Calculated properties

At the r2SCAN level, BaSr4Nb4O15 (P3m1) shows an electron effective mass of 0.91 electron masses. At the PBEsol level, C substituting for O (site 3 of 4) in LaTaO4 (Cmc21) (1 in 16) shows a net spin moment of the cell of 2 μB. According to r2SCAN, the neutral Mg vacancy (VMg) in tetragonal Li3MgAl4 (P-4m2, #115) (32-atom host supercell) (remark: doubtful) has a density of states within about 0.4 eV of the Fermi level of 0.232 states/eV per atom. According to PBEsol, tetragonal Ti3MoWRh (I4/mmm, #139) has a formation energy of -0.32 eV per atom. In the lab, undoped Mg2SiO4 (forsterite, Pnma) shows a band gap of 8.7 eV (300 K, normal-incidence specular reflectance). At the M08-SO level, a Be-on-Si substitution (BeSi) in trigonal Mg2SiO4 (P-3m1, #164) (on 1 of 6 sublattice sites) (remark: doubtful) shows a calculated widest gap near the Fermi level of 4.444 eV. According to vdW-DF3-opt2, tetragonal Ta2Ir2Au (P4/mbm, #127) (remark: doubtful: it includes the strain energy of another functional's geometry) has a formation energy of -0.40 eV per atom. At the PET-OMAD-S (machine-learned potential) level, tetragonal Sr3PbTe4 (P4/mmm, #123) shows a formation energy of -1.39 eV per atom. At the r2SCAN+SOC level, the (0001) surface of AuAl (P63/mcm) (4.8 Å film) shows a work function of 4.61 eV. At the PBEsol level, tetragonal Ti2MoSb (110) (P4/mmm, #123) (9.6 Å thick film) shows a calculated band gap of 0.00 eV. At the HSE06 level, a Si-on-P substitution (SiP) (site 2 of 4) in monoclinic ordered In0.125Al0.875P0.5As0.5 (Pm, #6) (on 1 of 16 sublattice sites) shows a calculated widest gap near the Fermi level of 2.122 eV and a calculated gap between filled and empty levels of 0.000 eV. At the r2SCAN level, CaMgAg5 (I-4m2) shows a volume of 19.8 Å³ per atom. At the SevenNet-l3i5 (machine-learned potential) level, hexagonal Ba2Mg6Sn3 (10-10) (P-62m, #189) (22.7 Å thick film) shows a surface energy of 0.44 J/m². According to HISS, full-Heusler Ba2AuSb has a calculated band gap of 1.07 eV. According to r2SCAN, a neutral Pt-on-Ge antisite (9-fold site) in Ca2PtGe2 (C2/m) (30-atom cell) has a largest shift of a host atom of 0.168 Å. At the r2SCAN+D3(BJ)+SOC level, In substituting for Zn in Ca3Zn2As4 (C2/m) (1 in 8) shows a density of states within about 0.4 eV of the Fermi level of 0.097 states/eV per atom. According to r2SCAN, hexagonal Ca2Cu3Zn (10-10) (P63/mmc, #194) (13.8 Å thick film) has a density of states within about 0.2 eV of the Fermi level of 0.533 states/eV per atom.